Simulation summary

SiH3SiH2 on Si-terminated tetragonal MoSi2(112) with 4.8 preadsorbed Cl atoms per nm², 1.24 nm² surface supercell by rev-vdW-DF2 (remark: this method missed its lab check on clean surfaces; the surface itself rearranges; the layer rearranges into a higher form than its reference, and a lower one may exist) → formation energy relative to SiH4(g) and H2(g) -0.35 eV, change in adsorption energy relative to the clean surface (positive = weaker binding) 0.56 eV
HCOO on Rh(100) by rev-vdW-DF2 (remark: this method missed its lab check) → energy of formation from H2O(g), CH4(g) and H2(g) 1.02 eV
an O vacancy near the interface of SiO2 on Si(001) (model 3), 5.6 Å into the amorphous SiO2 from interface 1, at a site bonded to 2 Si, Fermi level at the VBM of Si, against O2 molecules by r²SCAN (remark: one site in one model; includes a wider rearrangement of the stack; not converged with the cell's size; not checked against measurements) → formation energy of the +2 charge state 7.04 eV
Hf(HN(CH3)2)(N(CH3)2)Cp(NH) adsorbed on Hf/N-terminated HfN(100) by RPBE//rev-vdW-DF2 (remark: the same calculation in rev-vdW-DF2 missed its lab check; some starts fell apart, so it may be short-lived) → energy of formation from Hf(s), CH4(g), NH3(g) and H2(g) 9.07 eV
SiF3 adsorbed on Si-terminated Mo3Si(110) precovered with 14.8 F per nm², 1.35 nm² cell by r²SCAN+rVV10//rev-vdW-DF2 (remark: the same calculation in rev-vdW-DF2 missed its lab check on clean surfaces; the surface itself rearranges; the layer rearranges into a higher form than its reference, and a lower one may exist; the layer has a lower arrangement that the search missed; may include a further rebuilding of the surface) → energy of formation from HF(g), SiH4(g) and H2(g) -4.17 eV, change in adsorption energy relative to the clean surface (positive = weaker binding) 0.66 eV
SiH3SiHSiH3 adsorbed on Co/Si-terminated CoSi(100) precovered with 8.5 Cl per nm², 1.17 nm² cell by r²SCAN+rVV10//rev-vdW-DF2 (remark: the same calculation in rev-vdW-DF2 missed its lab check on clean surfaces; the surface itself rearranges; the layer rearranges into a higher form than its reference, and a lower one may exist; the slab's lower magnetic state isn't used) → formation energy relative to SiH4(g) and H2(g) 0.00 eV, change in adsorption energy relative to the clean surface (positive = weaker binding) 3.95 eV
interstitial H near the interface of amorphous SiO2 on β-Ga2O3(-201), 1.6 Å into the amorphous SiO2 from interface 2, bonded to 1 O at charge +1, bonded to 1 Ga at charge -1, Fermi level at the VBM of β-Ga2O3, against H2 molecules by HSE (remark: one site in one model; not converged with the cell's size; its depth differs with its charge; not checked against measurements) → formation energy of the +1 charge state -3.70 eV
Ni(CH3C(CH2)CH3) adsorbed on Al-terminated NiAl(100) by r²SCAN+rVV10//rev-vdW-DF2 (remark: the same calculation in rev-vdW-DF2 missed its lab check) → formation energy with Ni(s), CH4(g) and H2(g) as reference states 1.86 eV
H interstitial in amorphous In-Sc-O (In:Sc = 5:1), mean over sites, Fermi level at the conduction band minimum, against ½H2 by HISS (remark: a learned potential made the glass; not checked against measurements; some of its traps are shallow in r2SCAN, and may ionise in a larger cell) → energy required to form the defect in charge state -1 0.44 eV
interstitial O near the interfaces of the HfO2/SiO2 stack on Si(110), 3.5 Å into the amorphous HfO2 from interface 3, the second interface of SiO2 with HfO2, bonded to 1 Hf + 1 Si at charge 0, bonded to 2 Hf + 1 Si at charge -2, Fermi level at the VBM of Si, against O2 molecules by r²SCAN (remark: one site in one model; the defect moves or rebonds away from this site; not checked against measurements) → formation energy of the 0 charge state 0.42 eV
interstitial H in amorphous InGaZnO4 of low density (5.53 g/cm³), mean over sites, Fermi level at the conduction band minimum, against ½H2 by HISS (remark: a learned potential made the glass; not checked against measurements) → energy required to form the defect in charge state +1 -0.30 eV
interstitial H near the HfO2/Ge(001) interface, 5.3 Å into the Ge from interface 2, the lower (001) face of Ge against HfO2, bonded to 2 Ge at charge +1, bonded to 1 Ge at charge -1, Fermi level at the VBM of Ge, against H2 molecules by HSE (remark: one site in one model; its depth differs with its charge; not checked against measurements) → formation energy of the +1 charge state 1.05 eV
SiH3SiH2 adsorbed on Si-terminated NiSi2(111) precovered with 1.7 PF3 per nm², 1.15 nm² cell by optB88-vdW//rev-vdW-DF2 (remark: the same calculation in rev-vdW-DF2 missed its lab check on clean surfaces; an adsorbed state may be short-lived) → formation energy relative to SiH4(g) and H2(g) -0.91 eV, change in adsorption energy relative to the clean surface (positive = weaker binding) -0.16 eV
interstitial O near the Al2O3/GaN(0001) interface, 2.2 Å into the GaN from interface 1, the Ga face, (0001), of GaN against Al2O3, bonded to 4 Ga at charge +2, bonded to 3 Ga at charge -2, Fermi level at the VBM of GaN, against O2 molecules by HSE (remark: one site in one model; includes a wider rearrangement of the stack; the defect moves or rebonds away from this site; not checked against measurements) → formation energy of the +2 charge state -1.53 eV
SiH2CH3 adsorbed on Ru/Si-terminated CsCl-type RuSi(110) precovered with 6.2 CO per nm², 0.97 nm² surface supercell by RPBE//rev-vdW-DF2 (remark: the same calculation in rev-vdW-DF2 missed its lab check on clean surfaces) → energy of formation from CH4(g), SiH4(g) and H2(g) 0.19 eV, change in adsorption energy relative to the clean surface (positive = weaker binding) 0.62 eV
Zr(CH3O)(MeCp)(CH3) adsorbed on Al-terminated D023-ZrAl3(110) by r²SCAN+rVV10//rev-vdW-DF2 (remark: the same calculation in rev-vdW-DF2 missed its lab check) → energy of formation from Zr(s), CH4(g), H2O(g) and H2(g) 4.42 eV
interstitial H near the a-HfO2/a-SiO2 interface, d = 0.8 Å from interface 1 into a-HfO2, bonding: 1 O (q = +1), 2 Hf (q = -1), EF = VBM of a-HfO2, reference: molecular H2 by r²SCAN (remark: one site in one model; not checked against measurements) → formation energy of the +1 charge state -2.16 eV, formation energy of the -1 charge state 3.46 eV
interstitial O near the a-Hf0.5Zr0.5O2/a-SiO2 interface, interface 1, depth 1.2 Å (a-Hf0.5Zr0.5O2), coordinated by 3 Zr at charge +1 and by 3 Zr at charge -2, EF = a-Hf0.5Zr0.5O2 VBM, O2 reference molecules by r²SCAN (remark: one site in one model; includes a wider rearrangement of the stack; the defect moves or rebonds away from this site; not converged with the cell's size; not checked against measurements) → formation energy of the 0 charge state 0.95 eV
F interstitial in amorphous Ga-Zn-O (Ga:Zn = 2:1), site where it relaxes to a fluoride ion in the -1 charge state, F coordinated to Ga (2.05 Å) and Zn (2.05 Å), Fermi level at the CBM, relative to ½F2 by DD-PBE0 (remark: a learned potential made the glass; not checked against measurements; one site in one model; includes a lasting rearrangement of the glass) → energy required to form the defect in charge state -1 -4.69 eV
atomic H adsorbed on Al-terminated RuAl(100) precovered with 20.5 H per nm², 1.07 nm² cell by RPBE//rev-vdW-DF2 (remark: the same calculation in rev-vdW-DF2 missed its lab check on clean surfaces) → formation energy relative to H2(g) 0.03 eV, change in adsorption energy relative to the clean surface (positive = weaker binding) 0.20 eV
CH(ads) on TaSi2(10-12) with Si termination and a precoverage of 15.7 Si/nm², 1.53 nm² surface supercell by RPBE//rev-vdW-DF2 (remark: the same calculation in rev-vdW-DF2 missed its lab check on clean surfaces; the surface itself rearranges; the layer rearranges into a higher form than its reference, and a lower one may exist; an adsorbed state may be short-lived; the layer has a lower arrangement that the search missed; the layer is metastable) → formation energy relative to CH4(g) and H2(g) 1.02 eV, change in adsorption energy relative to the clean surface (positive = weaker binding) -0.09 eV
interstitial O near the a-ZrO2/a-Al2O3 interface, d = 3.2 Å from interface 2 into a-ZrO2, bonding: 2 O (q = +2), 3 Zr (q = -2), EF = VBM of a-ZrO2, reference: molecular O2 by HISS (remark: one site in one model; not checked against measurements) → formation energy of the +1 charge state -0.97 eV, formation energy of the 0 charge state 0.78 eV, formation energy of the -2 charge state 5.34 eV
Sn on Si's site near the interface of pseudomorphic Si0.75Ge0.25 on Si(001), 2.0 Å into the Si from interface 1, at a site bonded to 4 Si, Fermi level at the VBM of Si0.75Ge0.25, against grey Sn and Si by HISS (remark: one site in one model; a hybrid's energy for a metal is a doubtful reference; not checked against measurements) → formation energy of the 0 charge state 0.54 eV
amorphous Ga-Zn-O (Ga:Zn = 1:5) containing one interstitial N2 molecule, for EF at the CB minimum and a reservoir of N2 gas, at the edge of a void where it settles at charge 0 as undissociated N2, one N having zero metal coordination and its partner attached to Zn at 2.44 Å by DD-PBE0 (remark: a learned potential made the glass; not checked against measurements; without dispersion; one site in one model) → energy required to form the defect in charge state 0 1.45 eV
CH3CH2C on Si/Ti-terminated Ti5Si3(0001) by rev-vdW-DF2 (remark: this method missed its lab check; the program warned about an electronic state) → formation energy relative to CH4(g) and H2(g) 1.17 eV
nitrogen vacancy near the interface of silicon (001) with Si2N2O, 0.2 Å into the Si from interface 1, at a site bonded to 3 Si, Fermi level at the VBM of Si, against N2 molecules by HSE (remark: one site in one model; not checked against measurements) → formation energy of the 0 charge state 3.83 eV, formation energy of the -1 charge state 4.59 eV
HCO on Ru(0001) with 5.9 preadsorbed CO per nm², 1.02 nm² surface supercell by RPBE//rev-vdW-DF2 (remark: the same calculation in rev-vdW-DF2 missed its lab check on clean surfaces; an adsorbed state may be short-lived) → energy of formation from CH4(g), H2O(g) and H2(g) 2.19 eV, change in adsorption energy relative to the clean surface (positive = weaker binding) 0.31 eV
SiHCl2 on the Si-terminated (112) surface of tetragonal WSi2 bearing 4.8 CH3 species per nm², 1.24 nm² surface supercell by RPBE//rev-vdW-DF2 (remark: the same calculation in rev-vdW-DF2 missed its lab check on clean surfaces; the surface itself rearranges; the layer rearranges into a higher form than its reference, and a lower one may exist) → energy of formation from HCl(g), SiH4(g) and H2(g) -0.20 eV
O-vacancy defect near the SiO2/Si0.25Ge0.75(001) interface, Si0.25Ge0.75 strain-free, 0.3 Å inside amorphous SiO2 from interface 1, site coordinated by 2 Si, Fermi level at the valence band maximum of Si0.25Ge0.75, relative to O2 molecules by HSE (remark: one site in one model; not checked against measurements) → formation energy of the 0 charge state 4.60 eV
atomic H on Al–Rh-terminated RhAl(110) in the presence of 5.9 adsorbed AlCl per nm², 1.01 nm² surface supercell by r²SCAN+rVV10//rev-vdW-DF2 (remark: the same calculation in rev-vdW-DF2 missed its lab check on clean surfaces) → formation energy relative to H2(g) -0.13 eV, change in adsorption energy relative to the clean surface (positive = weaker binding) 0.47 eV
Sb on Si's site near the interface of Si4O5N2 on Si(001), 1.2 Å into the amorphous Si4O5N2 from interface 2, at a site bonded to 1 N + 3 O, Fermi level at the VBM of Si, against rhombohedral Sb and Si by HSE (remark: one site in one model; not checked against measurements) → formation energy of the -1 charge state 6.06 eV
interstitial H atom close to the interface between Al2O3 and 4H-SiC(0001), 4.6 Å into the amorphous Al2O3 from interface 2, the C face, (000-1), of 4H-SiC against Al2O3, bonded to 1 O at charge +1, bonded to 1 O at charge -1, Fermi level at the VBM of 4H-SiC, against H2 molecules by HISS (remark: one site in one model; not converged with the cell's size; not checked against measurements) → formation energy of the +1 charge state -0.96 eV